Calculated properties

We ran r2SCAN+rVV10 on NaAs3O4Cl2 (space group #1) and found that its energy of formation is -1.37 eV/atom.